Computed values

We ran r²SCAN on antipolar orthorhombic (Pbca) ZrO2 doped with 6.25 cat.% Y, charge-compensated by oxygen vacancies on 1.56% of the O sites (polar-phase (111) in-plane lattice, ε∥ = -2%, this phase in its lowest-energy epitaxial orientation, single quasirandom Zr30Y2O63 supercell) (remark: not checked against measurements) and found that its shortest pseudocubic lattice parameter is 5.028 angstrom, its pseudocubic lattice parameter bpc, with apc ≤ bpc ≤ cpc is 5.093 angstrom and its long-axis lattice parameter of the pseudocubic cell is 5.244 angstrom.
We ran r2SCAN+rVV10 on Ce:HfO2 in the non-polar Pbcn phase, 6.25% Ce on cation sites (0 GPa, Hf30Ce2O64 quasirandom supercell, single configuration) and found that its shortest pseudocubic lattice parameter is 4.946 angstrom, its pseudocubic lattice parameter bpc, with apc ≤ bpc ≤ cpc is 5.216 angstrom and its long-axis lattice parameter of the pseudocubic cell is 5.700 angstrom.
We ran LDA on antipolar orthorhombic (Pbca) ZrO2 co-doped with 3.12 cat.% Ga and 3.12 cat.% Ta (0 GPa, Zr30GaTaO64 quasirandom supercell, single configuration) (remark: not checked against measurements) and found that its shortest pseudocubic lattice parameter is 4.976 angstrom, its pseudocubic lattice parameter bpc, with apc ≤ bpc ≤ cpc is 5.020 angstrom and its long-axis lattice parameter of the pseudocubic cell is 5.195 angstrom.
We ran r²SCAN on tetragonal (P42/nmc) Hf0.5Zr0.5O2 with Lu on 6.25% of the cation sites and compensating vacancies on 1.56% of the O sites (clamped to the polar phase's (001) plane at 0% biaxial strain, in its own lowest orientation, one quasi-random Hf15Zr15Lu2O63 cell) (remark: not checked against measurements; the tetragonal cell is distorted, and is tetragonal only on average) and found that its shortest pseudocubic lattice parameter is 5.062 angstrom, its pseudocubic lattice parameter bpc, with apc ≤ bpc ≤ cpc is 5.104 angstrom and its long-axis lattice parameter of the pseudocubic cell is 5.272 angstrom.
When t-ZrO2:Sc (P42/nmc) with 6.25% Sc on the cation sublattice and 1.56% charge-compensating V_O on the O sublattice (polar-phase (111) in-plane lattice, ε∥ = +2%, this phase in its lowest-energy epitaxial orientation, single quasirandom Zr30Sc2O63 supercell) is calculated with GGA-PBEsol (remark: not checked against measurements; the tetragonal cell is distorted, and is tetragonal only on average), the shortest pseudocubic lattice parameter is 5.097 angstrom, the pseudocubic lattice parameter bpc, with apc ≤ bpc ≤ cpc is 5.113 angstrom and the long-axis lattice parameter of the pseudocubic cell is 5.209 angstrom.
We ran LDA on monoclinic (P21/c) HfO2 (clamped to the polar phase's (111) plane at +3% biaxial strain, in its own lowest orientation) (remark: not checked against measurements) and found that its shortest pseudocubic lattice parameter is 4.908 angstrom, its pseudocubic lattice parameter bpc, with apc ≤ bpc ≤ cpc is 5.072 angstrom and its long-axis lattice parameter of the pseudocubic cell is 5.284 angstrom.
We ran LDA on the polar Pca2₁ phase of ZrO2 with 6.25 cat.% Ge (polar-phase (001) in-plane lattice, ε∥ = +3%, this phase in its lowest-energy epitaxial orientation, single quasirandom Zr30Ge2O64 supercell) (remark: not checked against measurements) and found that its shortest pseudocubic lattice parameter is 4.900 angstrom, its pseudocubic lattice parameter bpc, with apc ≤ bpc ≤ cpc is 5.148 angstrom and its long-axis lattice parameter of the pseudocubic cell is 5.385 angstrom.
When antipolar orthorhombic (Pbca) Hf0.5Zr0.5O2 doped with 6.25 cat.% Al, charge-compensated by oxygen vacancies on 1.56% of the O sites (polar-phase (111) in-plane lattice, ε∥ = +1%, this phase in its lowest-energy epitaxial orientation, single quasirandom Hf15Zr15Al2O63 supercell) is calculated with r2SCAN+rVV10 (remark: not checked against measurements), the shortest pseudocubic lattice parameter is 5.016 angstrom, the pseudocubic lattice parameter bpc, with apc ≤ bpc ≤ cpc is 5.074 angstrom and the long-axis lattice parameter of the pseudocubic cell is 5.238 angstrom.
When Y/Nb co-substituted Pca2₁ ZrO2 (Y on 6.25% of cation sites, Nb on 6.25% of cation sites) (polar-phase (001) in-plane lattice, ε∥ = 0%, this phase in its lowest-energy epitaxial orientation, single quasirandom Zr28Y2Nb2O64 supercell) is calculated with r²SCAN (remark: not checked against measurements), the shortest pseudocubic lattice parameter is 5.080 angstrom, the pseudocubic lattice parameter bpc, with apc ≤ bpc ≤ cpc is 5.107 angstrom and the long-axis lattice parameter of the pseudocubic cell is 5.293 angstrom.
We ran r²SCAN on (Sc, Ta)-codoped t-ZrO2 (P42/nmc) with dopants on 3.12% and 3.12% of cation sites, respectively (0 GPa, Zr30ScTaO64 quasirandom supercell, single configuration) (remark: not checked against measurements) and found that its shortest pseudocubic lattice parameter is 5.087 angstrom, its pseudocubic lattice parameter bpc, with apc ≤ bpc ≤ cpc is 5.088 angstrom and its long-axis lattice parameter of the pseudocubic cell is 5.225 angstrom.
When nitrogen-doped t-Hf0.5Zr0.5O2 (P42/nmc), anion-site dopant fraction 6.25%, compensating oxygen-vacancy fraction 3.12% of O sites (0 GPa, Hf16Zr16O58N4 quasirandom supercell, single configuration) is calculated with HSE (remark: not checked against measurements; the tetragonal cell is distorted, and is tetragonal only on average), the shortest pseudocubic lattice parameter is 5.083 angstrom, the pseudocubic lattice parameter bpc, with apc ≤ bpc ≤ cpc is 5.083 angstrom and the long-axis lattice parameter of the pseudocubic cell is 5.149 angstrom.
When t-HfO2:La (P42/nmc) with 12.5% La on the cation sublattice and 3.12% charge-compensating V_O on the O sublattice (0 GPa, Hf28La4O62 quasirandom supercell, single configuration) is calculated with HSE (remark: not checked against measurements; the tetragonal cell is distorted, and is tetragonal only on average; nearer to cubic than to tetragonal), the shortest pseudocubic lattice parameter is 5.146 angstrom, the pseudocubic lattice parameter bpc, with apc ≤ bpc ≤ cpc is 5.151 angstrom and the long-axis lattice parameter of the pseudocubic cell is 5.200 angstrom.
When antipolar orthorhombic (Pbca) Hf0.5Zr0.5O2 with La on 3.12% of the cation sites, Ga on 3.12% of the cation sites and compensating vacancies on 1.56% of the O sites (stress-free, one quasi-random Hf15Zr15LaGaO63 cell) is calculated with r²SCAN (remark: not checked against measurements), the shortest pseudocubic lattice parameter is 5.029 angstrom, the pseudocubic lattice parameter bpc, with apc ≤ bpc ≤ cpc is 5.093 angstrom and the long-axis lattice parameter of the pseudocubic cell is 5.249 angstrom.
We ran HSE on P21/c-phase HfO2 with 12.5% of the cation sites taken by Nb and 6.25% of the anion sites taken by N (0 GPa, Hf28Nb4O60N4 quasirandom supercell, single configuration) (remark: not checked against measurements) and found that its shortest pseudocubic lattice parameter is 5.104 angstrom, its pseudocubic lattice parameter bpc, with apc ≤ bpc ≤ cpc is 5.153 angstrom and its long-axis lattice parameter of the pseudocubic cell is 5.293 angstrom.
When antipolar orthorhombic (Pbca) Hf0.5Zr0.5O2 co-doped with 12.5 cat.% In and 12.5 cat.% Ta (0 GPa, Hf12Zr12In4Ta4O64 quasirandom supercell, single configuration) is calculated with r2SCAN+rVV10 (remark: not checked against measurements), the shortest pseudocubic lattice parameter is 5.001 angstrom, the pseudocubic lattice parameter bpc, with apc ≤ bpc ≤ cpc is 5.062 angstrom and the long-axis lattice parameter of the pseudocubic cell is 5.226 angstrom.
We ran r²SCAN on m-phase ZrO2 (P21/c) with a cerium content of 6.25% of all cations (polar-phase (001) in-plane lattice, ε∥ = +3%, this phase in its lowest-energy epitaxial orientation, single quasirandom Zr30Ce2O64 supercell) (remark: not checked against measurements) and found that its shortest pseudocubic lattice parameter is 5.152 angstrom, its pseudocubic lattice parameter bpc, with apc ≤ bpc ≤ cpc is 5.251 angstrom and its long-axis lattice parameter of the pseudocubic cell is 5.464 angstrom.